Relaxed structures from a DFT study of Ru on Si's site at the perfect 60° dislocation in Si (Fd-3m)

They can include metastable forms and reference structures, such as a clean host or a free molecule. Learned potentials proposed many of the starting structures, and made any amorphous part.

The defect in the dipole's cell (RuSi575), relaxed in r2SCAN:
576
Lattice="18.2425 -18.9558 -1.0481 21.6862 18.9558 0.6063 0 0 15.3992" pbc="T T T"
Si 23.823 -0.401 -0.181
Si 25.962 0.444 -0.192
Si 17.628 -2.759 -0.061
Si 19.82 -16.201 0.008
Si 22.107 -15.402 0.021
Si 22.26 -5.925 0.049
Si 15.479 -3.595 0.006
Si 22.107 -3.559 -0.034
Si 24.315 -2.738 -0.013
Si 15.48 -15.433 0.065
Si 15.635 -13.082 0.133
Si 22.272 -13.033 0.07
Si 17.841 -12.25 0.087
Si 24.547 -12.27 0.111
Si 17.888 -9.89 0.105
Si 24.594 -9.875 0.108
Si 20.1 -9.085 0.081
Si 13.499 -6.832 0.144
Si 20.048 -6.722 0.05
Si 26.843 -6.648 0.122
Si 15.641 -5.949 0.086
Si 29.096 -3.304 0.14
Si 11.298 -3.178 0.142
Si 13.538 -9.15 0.173
Si 26.85 -9.074 0.167
Si 29.097 -5.758 0.185
Si 11.338 -9.881 0.34
Si 31.538 -2.634 0.349
Si 10.893 -0.93 0.33
Si 32.228 -0.324 0.444
Si 9.126 -6.142 0.48
Si 38.793 -0.426 0.51
Si 34.503 0.396 0.514
Si 6.91 -6.784 0.603
Si 9.143 -3.857 0.586
Si 34.947 2.732 0.727
Si 4.991 -2.746 0.754
Si 30.793 3.843 0.895
Si 33.023 6.769 0.878
Si 5.436 -0.41 0.967
Si 7.71 0.31 1.037
Si 1.144 0.412 0.972
Si 30.808 6.128 1
Si 8.401 2.62 1.132
Si 28.591 9.867 1.139
Si 29.045 0.917 1.151
Si 28.638 3.165 1.339
Si 10.843 3.29 1.341
Si 10.842 5.745 1.295
Si 26.434 6.818 1.337
Si 13.087 9.062 1.313
Si 26.39 9.136 1.306
Si 24.302 13.07 1.347
Si 17.675 5.932 1.431
Si 24.293 5.935 1.395
Si 13.095 6.636 1.359
Si 19.893 6.746 1.434
Ru 19.84 9.063 1.4
Si 15.342 9.86 1.372
Si 22.001 9.867 1.373
Si 22.094 12.235 1.396
Si 15.391 12.254 1.37
Si 17.663 13.021 1.412
Si 24.458 15.421 1.416
Si 15.627 2.734 1.496
Si 22.309 2.748 1.544
Si 17.84 3.554 1.516
Si 24.459 3.582 1.475
Si 17.83 15.388 1.461
Si 20.117 16.186 1.474
Si 13.979 -0.451 1.674
Si 20.54 -0.412 1.727
Si 16.12 0.394 1.663
Si 22.716 0.406 1.736
Si 27.185 -0.293 1.756
Si 18.756 -15.399 1.945
Si 18.757 -3.567 1.88
Si 25.545 -3.497 1.944
Si 14.378 -2.804 1.925
Si 20.941 -2.76 1.87
Si 16.519 -16.238 1.968
Si 18.927 -13.039 2.001
Si 21.167 -12.238 1.996
Si 21.219 -9.87 2.005
Si 16.794 -9.097 2.036
Si 23.457 -9.08 2.022
Si 16.737 -6.743 2.011
Si 23.42 -6.7 1.985
Si 18.922 -5.927 1.967
Si 25.655 -5.883 2.023
Si 12.366 -3.904 2.046
Si 27.786 -2.607 2.001
Si 14.574 -12.262 2.066
Si 14.61 -9.925 2.094
Si 27.974 -9.921 2.111
Si 30.23 -6.619 2.135
Si 12.435 -6.187 2.121
Si 32.52 -5.882 2.242
Si 10.233 -9.163 2.303
Si 32.639 -3.495 2.281
Si 34.987 -2.762 2.346
Si 31.168 0.712 2.265
Si 10.229 -6.862 2.365
Si 35.5 -0.431 2.436
Si 5.861 -5.964 2.55
Si 8.124 -2.951 2.546
Si 37.769 0.38 2.454
Si 5.937 -3.637 2.647
Si 33.955 3.613 2.669
Si 10.847 -0.898 2.775
Si 31.751 2.937 2.761
Si 34.054 5.944 2.773
Si 2.189 -0.398 2.896
Si 4.478 0.406 2.935
Si 8.568 -0.67 2.958
Si 4.952 2.743 2.993
Si 29.714 6.828 2.975
Si 29.693 9.131 3.034
Si 7.299 3.465 3.059
Si 7.42 5.856 3.092
Si 27.548 6.05 3.242
Si 9.709 6.599 3.197
Si 11.963 9.902 3.22
Si 25.292 9.936 3.218
Si 12.15 2.625 3.321
Si 14.286 5.878 3.306
Si 16.519 6.691 3.346
Si 23.187 6.723 3.319
Si 16.49 9.067 3.297
Si 23.112 9.073 3.296
Si 18.745 9.842 3.283
Si 18.78 12.223 3.323
Si 25.339 12.261 3.258
Si 21.014 13.03 3.328
Si 25.558 2.797 3.418
Si 14.397 3.495 3.385
Si 27.644 3.724 3.372
Si 21.004 5.916 3.363
Si 21.191 15.389 3.387
Si 23.433 16.221 3.37
Si 12.691 0.306 3.502
Si 18.995 2.75 3.463
Si 21.178 3.555 3.451
Si 17.224 -0.421 3.631
Si 19.388 0.402 3.624
Si 23.927 -0.39 3.684
Si 26.094 0.489 3.685
Si 22.11 -3.554 3.816
Si 17.636 -2.765 3.796
Si 24.326 -2.739 3.839
Si 19.821 -16.197 3.858
Si 15.464 -15.433 3.9
Si 22.103 -15.395 3.87
Si 22.271 -13.029 3.919
Si 17.839 -12.252 3.934
Si 20.1 -9.084 3.929
Si 20.05 -6.719 3.896
Si 15.64 -5.956 3.941
Si 22.263 -5.922 3.897
Si 15.489 -3.6 3.851
Si 11.221 -2.998 3.856
Si 15.629 -13.078 3.971
Si 24.545 -12.266 3.958
Si 17.887 -9.891 3.954
Si 24.593 -9.874 3.956
Si 26.849 -9.075 4.015
Si 13.511 -6.872 4.048
Si 26.84 -6.65 3.97
Si 29.091 -5.762 4.031
Si 29.081 -3.312 3.981
Si 13.541 -9.183 4.052
Si 11.335 -9.905 4.195
Si 31.505 -2.64 4.188
Si 32.058 -0.303 4.206
Si 9.134 -6.097 4.317
Si 34.402 0.408 4.324
Si 6.919 -6.757 4.443
Si 9.135 -3.798 4.41
Si 38.805 -0.432 4.364
Si 5.014 -2.748 4.62
Si 34.922 2.733 4.561
Si 33.013 6.742 4.736
Si 1.133 0.417 4.816
Si 30.801 3.784 4.77
Si 5.535 -0.423 4.857
Si 30.799 6.083 4.862
Si 7.88 0.289 4.975
Si 8.433 2.626 4.993
Si 28.59 9.891 4.979
Si 10.848 5.749 5.15
Si 26.422 6.858 5.131
Si 26.381 9.168 5.123
Si 10.858 3.298 5.2
Si 24.294 5.941 5.239
Si 13.098 6.637 5.21
Si 13.092 9.061 5.162
Si 19.841 9.066 5.242
Si 15.351 9.859 5.221
Si 22.046 9.878 5.23
Si 22.096 12.238 5.245
Si 15.396 12.25 5.22
Si 24.306 13.064 5.209
Si 15.613 2.725 5.343
Si 28.716 2.985 5.325
Si 24.448 3.586 5.331
Si 17.675 5.909 5.283
Si 19.888 6.704 5.285
Si 17.67 13.008 5.259
Si 17.837 15.377 5.308
Si 24.472 15.418 5.28
Si 20.118 16.183 5.322
Si 22.303 2.75 5.388
Si 17.828 3.541 5.367
Si 13.844 -0.502 5.497
Si 16.011 0.377 5.498
Si 20.552 -0.414 5.558
Si 22.716 0.408 5.553
Si 18.762 -3.571 5.734
Si 20.944 -2.761 5.72
Si 27.247 -0.32 5.68
Si 16.504 -16.234 5.81
Si 18.748 -15.403 5.793
Si 21.164 -12.241 5.847
Si 23.416 -6.705 5.836
Si 18.929 -5.93 5.818
Si 12.292 -3.738 5.809
Si 25.541 -3.508 5.797
Si 14.379 -2.811 5.763
Si 18.923 -13.042 5.851
Si 14.592 -12.276 5.922
Si 21.216 -9.872 5.856
Si 16.799 -9.096 5.886
Si 23.455 -9.085 5.873
Si 16.746 -6.741 5.862
Si 12.385 -6.064 5.937
Si 25.652 -5.891 5.875
Si 27.788 -2.639 5.859
Si 14.627 -9.95 5.954
Si 27.977 -9.916 5.959
Si 30.231 -6.613 5.983
Si 10.234 -9.145 6.142
Si 32.521 -5.872 6.087
Si 32.64 -3.481 6.121
Si 10.219 -6.843 6.204
Si 34.988 -2.761 6.187
Si 35.462 -0.422 6.245
Si 31.369 0.655 6.223
Si 37.749 0.383 6.284
Si 5.88 -5.958 6.406
Si 8.186 -2.951 6.419
Si 29.091 0.884 6.406
Si 5.982 -3.628 6.511
Si 33.998 3.621 6.534
Si 31.812 2.937 6.634
Si 34.071 5.948 6.63
Si 2.168 -0.394 6.727
Si 4.438 0.417 6.746
Si 4.951 2.748 6.835
Si 29.705 6.849 6.814
Si 8.769 -0.727 6.915
Si 7.299 3.48 6.9
Si 7.418 5.867 6.937
Si 29.694 9.149 6.873
Si 9.708 6.606 7.045
Si 27.572 3.893 7.135
Si 27.5 6.176 7.058
Si 23.14 9.083 7.146
Si 11.967 9.907 7.069
Si 25.323 9.911 7.085
Si 25.36 12.248 7.114
Si 12.153 2.593 7.181
Si 14.394 3.484 7.238
Si 14.283 5.869 7.157
Si 21.014 5.913 7.214
Si 16.518 6.685 7.195
Si 23.198 6.73 7.169
Si 16.481 9.065 7.156
Si 18.718 9.854 7.172
Si 18.772 12.221 7.184
Si 21.01 13.024 7.179
Si 21.182 15.385 7.236
Si 23.418 16.224 7.213
Si 18.997 2.747 7.312
Si 25.561 2.793 7.256
Si 21.181 3.553 7.303
Si 17.221 -0.419 7.446
Si 12.753 0.279 7.425
Si 23.824 -0.403 7.52
Si 19.398 0.399 7.454
Si 25.962 0.443 7.508
Si 17.627 -2.761 7.639
Si 19.82 -16.201 7.707
Si 22.107 -15.402 7.72
Si 20.048 -6.722 7.75
Si 22.26 -5.926 7.748
Si 15.478 -3.597 7.706
Si 22.107 -3.56 7.666
Si 24.315 -2.74 7.686
Si 15.48 -15.434 7.764
Si 15.634 -13.082 7.833
Si 22.272 -13.034 7.77
Si 17.84 -12.251 7.786
Si 24.547 -12.27 7.81
Si 17.888 -9.891 7.805
Si 24.595 -9.875 7.807
Si 20.099 -9.086 7.78
Si 13.498 -6.833 7.843
Si 26.844 -6.648 7.821
Si 15.64 -5.95 7.785
Si 29.097 -3.304 7.84
Si 11.298 -3.179 7.841
Si 13.536 -9.151 7.872
Si 26.852 -9.074 7.866
Si 29.098 -5.758 7.885
Si 11.336 -9.881 8.039
Si 31.54 -2.635 8.049
Si 10.893 -0.931 8.03
Si 32.228 -0.325 8.144
Si 9.126 -6.142 8.18
Si 38.794 -0.427 8.209
Si 34.504 0.392 8.214
Si 6.911 -6.783 8.302
Si 9.143 -3.857 8.285
Si 34.947 2.729 8.427
Si 4.99 -2.747 8.454
Si 30.793 3.843 8.594
Si 33.022 6.769 8.577
Si 5.434 -0.411 8.667
Si 7.709 0.31 8.737
Si 1.144 0.412 8.671
Si 30.807 6.129 8.699
Si 8.4 2.619 8.832
Si 28.594 9.867 8.838
Si 29.045 0.917 8.851
Si 28.638 3.165 9.039
Si 10.843 3.29 9.041
Si 10.842 5.744 8.995
Si 26.436 6.818 9.036
Si 13.089 9.06 9.013
Si 26.396 9.136 9.006
Si 24.301 13.068 9.047
Si 17.677 5.911 9.132
Si 24.294 5.936 9.095
Si 13.095 6.634 9.059
Si 19.889 6.707 9.131
Si 19.838 9.069 9.101
Si 15.346 9.861 9.072
Si 22.046 9.876 9.076
Si 22.095 12.236 9.094
Si 15.392 12.255 9.07
Si 17.667 13.016 9.112
Si 24.457 15.419 9.116
Si 15.623 2.725 9.195
Si 22.311 2.746 9.243
Si 17.831 3.546 9.215
Si 24.459 3.583 9.175
Si 17.833 15.385 9.16
Si 20.118 16.186 9.174
Si 13.976 -0.458 9.374
Si 20.54 -0.413 9.427
Si 16.115 0.388 9.363
Si 22.717 0.405 9.436
Si 27.185 -0.293 9.456
Si 18.756 -15.399 9.644
Si 18.756 -3.568 9.58
Si 25.545 -3.497 9.644
Si 14.376 -2.808 9.625
Si 20.941 -2.761 9.569
Si 16.519 -16.239 9.668
Si 18.927 -13.039 9.701
Si 21.166 -12.238 9.695
Si 21.219 -9.87 9.705
Si 16.793 -9.098 9.735
Si 23.457 -9.08 9.722
Si 16.737 -6.745 9.711
Si 23.42 -6.7 9.685
Si 18.921 -5.929 9.667
Si 25.655 -5.883 9.723
Si 12.364 -3.907 9.746
Si 27.786 -2.607 9.7
Si 14.574 -12.263 9.766
Si 14.609 -9.925 9.793
Si 27.975 -9.921 9.81
Si 30.231 -6.62 9.836
Si 12.434 -6.19 9.821
Si 32.522 -5.882 9.944
Si 10.234 -9.163 10.004
Si 32.64 -3.496 9.982
Si 34.989 -2.768 10.048
Si 31.168 0.712 9.965
Si 10.228 -6.863 10.065
Si 35.501 -0.435 10.137
Si 8.125 -2.951 10.245
Si 37.77 0.379 10.154
Si 5.864 -5.963 10.25
Si 5.938 -3.636 10.347
Si 33.955 3.613 10.368
Si 10.846 -0.898 10.475
Si 31.75 2.937 10.46
Si 34.054 5.944 10.473
Si 2.189 -0.398 10.596
Si 4.477 0.405 10.635
Si 8.568 -0.669 10.657
Si 4.952 2.743 10.693
Si 29.714 6.829 10.675
Si 29.694 9.131 10.735
Si 7.299 3.465 10.759
Si 7.419 5.856 10.792
Si 27.549 6.05 10.942
Si 9.709 6.599 10.896
Si 11.964 9.902 10.92
Si 25.307 9.936 10.924
Si 12.15 2.624 11.021
Si 14.286 5.877 11.005
Si 16.521 6.691 11.044
Si 23.19 6.727 11.019
Si 16.483 9.07 11.009
Si 23.135 9.082 10.993
Si 18.721 9.856 11.029
Si 18.775 12.224 11.036
Si 25.343 12.262 10.958
Si 21.015 13.027 11.031
Si 25.558 2.797 11.117
Si 14.397 3.494 11.084
Si 21.176 3.558 11.148
Si 27.644 3.725 11.071
Si 21.007 5.915 11.063
Si 21.19 15.388 11.088
Si 23.433 16.219 11.07
Si 12.69 0.305 11.201
Si 18.993 2.748 11.162
Si 17.223 -0.423 11.33
Si 19.386 0.401 11.323
Si 23.927 -0.39 11.384
Si 26.094 0.489 11.384
Si 22.11 -3.554 11.515
Si 17.635 -2.767 11.495
Si 24.325 -2.738 11.539
Si 19.821 -16.197 11.558
Si 15.464 -15.433 11.6
Si 22.103 -15.395 11.57
Si 22.271 -13.029 11.618
Si 17.839 -12.252 11.634
Si 20.1 -9.085 11.628
Si 20.05 -6.719 11.596
Si 15.64 -5.957 11.641
Si 22.263 -5.922 11.596
Si 15.488 -3.602 11.551
Si 11.221 -2.999 11.555
Si 15.628 -13.078 11.671
Si 24.545 -12.266 11.657
Si 17.887 -9.891 11.653
Si 24.592 -9.874 11.655
Si 26.848 -9.075 11.715
Si 13.511 -6.873 11.748
Si 26.84 -6.65 11.67
Si 29.091 -5.762 11.731
Si 29.081 -3.312 11.681
Si 13.541 -9.183 11.752
Si 11.335 -9.905 11.895
Si 31.505 -2.64 11.888
Si 32.058 -0.303 11.905
Si 9.135 -6.097 12.018
Si 34.402 0.408 12.023
Si 6.921 -6.756 12.144
Si 9.136 -3.798 12.11
Si 38.805 -0.432 12.065
Si 5.015 -2.748 12.32
Si 34.922 2.733 12.259
Si 33.013 6.742 12.435
Si 1.133 0.418 12.516
Si 30.801 3.784 12.47
Si 5.535 -0.423 12.557
Si 30.799 6.083 12.562
Si 7.88 0.289 12.674
Si 8.433 2.626 12.693
Si 28.596 9.891 12.684
Si 10.848 5.748 12.849
Si 26.423 6.859 12.831
Si 26.388 9.169 12.827
Si 10.858 3.298 12.899
Si 24.296 5.942 12.939
Si 13.098 6.636 12.91
Si 13.089 9.061 12.865
Si 15.347 9.859 12.925
Si 22.048 9.876 12.926
Si 15.395 12.25 12.925
Si 22.098 12.237 12.948
Si 24.307 13.064 12.909
Si 15.613 2.726 13.042
Si 28.715 2.985 13.025
Si 24.449 3.587 13.029
Si 17.674 5.91 12.984
Si 19.887 6.705 12.983
Si 19.841 9.067 12.963
Si 17.671 13.005 12.967
Si 17.838 15.376 13.016
Si 24.473 15.418 12.98
Si 20.118 16.182 13.023
Si 22.302 2.755 13.086
Si 17.827 3.543 13.065
Si 13.845 -0.502 13.196
Si 16.011 0.378 13.197
Si 20.552 -0.412 13.258
Si 22.715 0.411 13.252
Si 18.762 -3.57 13.433
Si 20.944 -2.76 13.419
Si 27.247 -0.319 13.379
Si 16.505 -16.234 13.51
Si 18.748 -15.403 13.493
Si 21.164 -12.241 13.547
Si 23.416 -6.705 13.536
Si 18.93 -5.929 13.518
Si 12.292 -3.738 13.509
Si 25.541 -3.507 13.497
Si 14.379 -2.811 13.463
Si 18.923 -13.042 13.55
Si 14.592 -12.276 13.621
Si 21.215 -9.872 13.555
Si 16.799 -9.095 13.586
Si 23.455 -9.085 13.572
Si 16.746 -6.74 13.562
Si 12.386 -6.064 13.637
Si 25.651 -5.89 13.575
Si 27.788 -2.638 13.559
Si 14.627 -9.95 13.654
Si 27.975 -9.916 13.659
Si 30.23 -6.613 13.683
Si 10.237 -9.145 13.844
Si 32.519 -5.871 13.789
Si 32.639 -3.48 13.821
Si 10.22 -6.843 13.904
Si 34.986 -2.757 13.888
Si 35.461 -0.42 13.945
Si 31.369 0.655 13.923
Si 37.749 0.384 13.984
Si 5.88 -5.959 14.106
Si 8.186 -2.951 14.119
Si 29.091 0.884 14.105
Si 5.982 -3.628 14.211
Si 33.999 3.622 14.233
Si 31.812 2.937 14.334
Si 34.072 5.949 14.329
Si 2.169 -0.393 14.427
Si 4.439 0.417 14.446
Si 4.951 2.748 14.535
Si 29.705 6.849 14.514
Si 8.77 -0.726 14.615
Si 7.299 3.48 14.599
Si 7.418 5.867 14.637
Si 29.697 9.149 14.575
Si 9.708 6.606 14.745
Si 27.572 3.893 14.835
Si 27.5 6.176 14.759
Si 23.129 9.078 14.845
Si 11.963 9.907 14.769
Si 25.318 9.911 14.787
Si 25.359 12.247 14.814
Si 12.153 2.594 14.881
Si 14.394 3.486 14.937
Si 14.283 5.871 14.857
Si 21.012 5.923 14.912
Si 16.515 6.688 14.893
Si 23.198 6.728 14.869
Si 16.485 9.065 14.863
Si 18.738 9.836 14.917
Si 18.781 12.219 14.9
Si 21.012 13.026 14.881
Si 21.184 15.386 14.937
Si 23.419 16.225 14.913
Si 18.997 2.752 15.011
Si 25.56 2.794 14.955
Si 21.181 3.557 15.003
Si 17.223 -0.416 15.145
Si 12.754 0.28 15.125
Si 19.4 0.403 15.154
